crystal; space group; case; theory; result
CaF2-type Al2Pt(111) slab; -; 6.8 Å thick layer; PBEsol; "average nearest-neighbor distance ⟨dNN⟩ 2.493 Å; film thickness (nucleus to nucleus) 4.555 Å; smallest interatomic separation 2.486 Å"
PdSe2; Pa-3; (010) surface, 9.4 Å film; PBE; "average nearest-neighbor distance ⟨dNN⟩ 2.475 Å; film thickness (nucleus to nucleus) 7.869 Å; smallest interatomic separation 2.402 Å"
CoCu; Pmmn; (001) surface, 10.0 Å film; PBEsol; "average nearest-neighbor distance ⟨dNN⟩ 2.413 Å; film thickness (nucleus to nucleus) 8.705 Å; smallest interatomic separation 2.395 Å"
GaIn2N3(11-20) slab; P3m1; 6.8 Å thick layer; PBEsol; "average nearest-neighbor distance ⟨dNN⟩ 1.991 Å; film thickness (nucleus to nucleus) 5.457 Å; smallest interatomic separation 1.853 Å"
GeSiN2O(010) slab; Cm; 9.0 Å thick layer; PBE; "average nearest-neighbor distance ⟨dNN⟩ 1.699 Å; film thickness (nucleus to nucleus) 8.611 Å; smallest interatomic separation 1.629 Å"
CuFeI4; P2/m; sheet, 1 layer; rev-vdW-DF2; "average nearest-neighbor distance ⟨dNN⟩ 2.729 Å; geometric thickness (center to center of the outermost atoms) 3.352 Å; unit-cell parameter a 3.860 Å; unit cell dimension b 7.122 Å"
Al2GaLa2As(010) slab; Imm2; 4.3 Å thick layer; PBEsol; "average nearest-neighbor distance ⟨dNN⟩ 2.677 Å; film thickness (nucleus to nucleus) 2.679 Å; smallest interatomic separation 2.467 Å"
PbSiCS; R3m; sheet, 2 layers; PBE+D3(BJ); "average nearest-neighbor distance ⟨dNN⟩ 2.034 Å; geometric thickness (center to center of the outermost atoms) 11.85 Å; mean interlayer d-spacing 7.886 Å"
inverse Heusler AlCoMn2(110) slab; -; 4.0 Å thick layer; PBEsol; "average nearest-neighbor distance ⟨dNN⟩ 2.486 Å; film thickness (nucleus to nucleus) 2.956 Å; smallest interatomic separation 2.456 Å"
MoSSe; Cm; nanosheet, 1L; r2SCAN+D3(BJ); "average nearest-neighbor distance ⟨dNN⟩ 2.441 Å; geometric thickness (center to center of the outermost atoms) 3.386 Å; unit-cell parameter a 6.471 Å; unit cell dimension b 11.21 Å"
Cs2O(11-20) slab; R-3m; 6.4 Å thick layer; PBE; "average nearest-neighbor distance ⟨dNN⟩ 2.663 Å; film thickness (nucleus to nucleus) 4.492 Å; smallest interatomic separation 2.572 Å"
beta-MoB2(11-20) slab; -; 4.5 Å thick layer; PBE; "average nearest-neighbor distance ⟨dNN⟩ 1.889 Å; film thickness (nucleus to nucleus) 3.103 Å; smallest interatomic separation 1.659 Å"
Mg2CaSb2(0001) slab; P-3m1; 22.4 Å thick layer; PBEsol; "average nearest-neighbor distance ⟨dNN⟩ 2.895 Å; film thickness (nucleus to nucleus) 19.96 Å; smallest interatomic separation 2.751 Å"
Lu2In3N5; Immm; (010) surface, 9.5 Å film; PBE; "average nearest-neighbor distance ⟨dNN⟩ 2.320 Å; film thickness (nucleus to nucleus) 7.165 Å; smallest interatomic separation 2.245 Å"
Ti2CaSrO6(100) slab; I-42m; 5.4 Å thick layer; PBEsol; "average nearest-neighbor distance ⟨dNN⟩ 1.942 Å; film thickness (nucleus to nucleus) 4.525 Å; smallest interatomic separation 1.764 Å"
HgCdS2(11-20) slab; R3m; 6.3 Å thick layer; PBE; "average nearest-neighbor distance ⟨dNN⟩ 2.510 Å; film thickness (nucleus to nucleus) 4.531 Å; smallest interatomic separation 2.481 Å"
In2NAs; P3m1; (11-20) surface, 5.8 Å film; PBEsol; "average nearest-neighbor distance ⟨dNN⟩ 2.239 Å; film thickness (nucleus to nucleus) 4.843 Å; smallest interatomic separation 2.074 Å"
PbBr2; Cmce; nanosheet, 2 ML; rev-vdW-DF2; "average nearest-neighbor distance ⟨dNN⟩ 3.057 Å; geometric thickness (center to center of the outermost atoms) 9.928 Å; mean interlayer d-spacing 6.523 Å"
CoFeB2(010) slab; Amm2; 4.3 Å thick layer; PBE; "average nearest-neighbor distance ⟨dNN⟩ 1.930 Å; film thickness (nucleus to nucleus) 2.809 Å; smallest interatomic separation 1.770 Å"
TiPdSi2; P21/m; (010) surface, 5.3 Å film; PBEsol; "average nearest-neighbor distance ⟨dNN⟩ 2.425 Å; film thickness (nucleus to nucleus) 3.966 Å; smallest interatomic separation 2.365 Å"
AlB2-type Al2Th(11-20) slab; -; 11.0 Å thick layer; r²SCAN; "average nearest-neighbor distance ⟨dNN⟩ 2.797 Å; film thickness (nucleus to nucleus) 9.049 Å; smallest interatomic separation 2.535 Å"
VCsAs2Te7(100) slab; C2; 5.3 Å thick layer; PBE; "average nearest-neighbor distance ⟨dNN⟩ 2.732 Å; film thickness (nucleus to nucleus) 4.259 Å; smallest interatomic separation 2.539 Å"
MoWC2(100) slab; Imm2; 5.8 Å thick layer; PBE; "average nearest-neighbor distance ⟨dNN⟩ 2.095 Å; film thickness (nucleus to nucleus) 4.176 Å; smallest interatomic separation 2.035 Å"
CuPt-ordered GaInSb2(11-20) slab; -; 4.5 Å thick layer; PBE; "average nearest-neighbor distance ⟨dNN⟩ 2.701 Å; film thickness (nucleus to nucleus) 3.081 Å; smallest interatomic separation 2.648 Å"